Simulation summary

compound, symmetry, case, theory, substitutional energy [eV]
Ba2Pd4Sn3Bi, C222, "Sn-site Ga (5-fold site), sublattice concentration 1/9", PET-OMat-S (machine-learned potential), 0.1
Ir3Ni, P4/mmm, "Ni-site Pt, sublattice concentration 1/8", PET-OMat-S (machine-learned potential), 0.2
HgPo, P3121, "Ga substituting for Hg, 1 in 12", DFT-r2SCAN, 0.3
NbMo3S6Se2, Pm, "Sb substituting for Se (next to 1 Mo and 2 Nb), 1 in 4", rVV10, 1.7